Computed values

CaF2 (space group Fm-3m), interstitial Br, in the lowest form on its migration path / DFT-PBEsol (remark: not checked against measurements) / defect relaxation volume in charge state -1 at E_F = E_VBM: 37.6 Å³ / charge-state -1 relaxation volume, Fermi level pinned to the conduction band edge: 26.8 Å³
interstitial H at the (101) twin boundary in monoclinic HfO2, charge -1, GB area of 0.82 nm² per solute atom / DFT-r2SCAN (remark: not checked against measurements; no finite-size charge correction) / interstitial segregation energy from bulk HfO₂ at the lowest-energy segregation site (negative if exothermic): -0.41 eV
antimonselite (Sb₂Se₃), W at an interstitial site (Wᵢ) / r²SCAN+rVV10 / nearest-neighbor W-Se distance (charge state -3): 2.57 angstrom
a shorted capacitor of polar (Pca21) Hf0.5Zr0.5O2 (001) between HfN(110) electrodes, 8 cation planes thick, ordered alloy, rock-salt HfN strained to fit the film, abrupt single-domain model, polarization counted from cubic fluorite / r²SCAN+rVV10 (remark: not checked against measurements; the electrode is strained by up to 5.1%) / bulk-normalized out-of-plane polarization at the film's midplane: 92 %
amorphous In-Ga oxide (In:Ga = 1:1), O atom (bonded to 1 In and 2 Ga at 1.86 to 2.03 Å), defect-free, quenched sample 8 / LAK on r²SCAN geometries (remark: such values missed their lab check; a learned potential made the glass) / C_Q (e²qQ/h) of ¹⁷O: 3.95 MHz
Pd2Si (space group P-62m), Mg on Si's site, the lowest of the inequivalent sites, rich limits set by the pure elements or spontaneous vacancies, ignoring other compounds / PBEsol on r²SCAN geometries (remark: not checked against measurements) / dissolution energy of Mg from bulk Mg (Pd-rich): -1.70 eV / dissolution energy of Mg from bulk Mg (Si-rich): 0.59 eV
HfN (space group #225), freestanding nanowire (growth direction [110], diameter 1.05 nm), 24 atoms per unit cell, composition Hf₁₂N₁₂ / RPBE on rescaled r²SCAN geometries (remark: not checked against measurements) / E − E_bulk per atom at 0 K: 0.570 eV atom⁻¹ / effective surface energy γ_eff at 0 K (excess energy per nominal area): 2.05 J m⁻²
atomic N on Al(CH₃)-precovered (7.5 nm⁻²) Al/Ni-terminated NiAl(110), simulation cell of 0.94 nm² in the surface plane / optB88-vdW//rev-vdW-DF2 (remark: the same calculation in rev-vdW-DF2 missed its lab check on clean surfaces) / formation energy with NH₃(g) and H₂(g) as reference states: 1.07 eV / weakening of adsorption relative to the clean surface (positive if weaker): 0.75 eV
corundum (Al₂O₃), Hf-Hf pair (HfAl–HfAl), q = 0, S = 1, ~C_i / DFT-HSE06 (remark: the ground state is unsure) / net spin magnetization summed over all Al sites: 0.06 electrons / net spin magnetization summed over all Hf sites: 1.38 electrons / net spin magnetization summed over all O sites: 0.56 electrons
the second transition state in the aqueous cleavage of the Si-Ge bond of SiH(OH)2-GeH3 (a cluster model of SiGe) by HF2⁻ with NH4⁺, 3 further explicit waters, etchant at 1 mol/L, its parts already together, associative path; at this point: Si-Ge breaks / B3LYP-D4/C-PCM / silicon–germanium separation along the bond to the leaving group: 3.061 angstrom / imaginary-mode frequency ν_i (magnitude): 107 cm⁻¹
Cu (space group #225), solute element Ga at the (111)-oriented free surface, unreconstructed stepped (332) surface with 11.7 Å wide terraces separated by close-packed, {111}-microfaceted B steps, one Ga every 7.6 Å along the step direction / r²SCAN+rVV10 on rescaled PBEsol geometries (remark: this method missed its lab check; sensitive to the k-mesh) / step binding energy (most stable step site vs. most stable terrace site, positive if the step is favored): 0.07 eV / change in step line energy upon Ga segregation from the terrace to the step edge: -9 meV/Å / log10 enrichment factor of the preferred step site over the preferred terrace site from dilute-limit Boltzmann statistics at 25 °C: 1.2 / log10 enrichment factor of the preferred step site over the preferred terrace site from dilute-limit Boltzmann statistics at 200 °C: 0.8 / log10 enrichment factor of the preferred step site over the preferred terrace site from dilute-limit Boltzmann statistics at 400 °C: 0.5
OsAl (space group #221), Ni diffusion by exchange with a vacancy, substitutional on the Os site, paired with V_Os / PBEsol on r²SCAN geometries (remark: not checked against measurements; an upper bound; activation energies built on it missed their lab check) / migration energy for three-dimensional diffusion: 3.14 eV / highest saddle-point energy for solute jumps, relative to the most stable solute–vacancy pair: 2.32 eV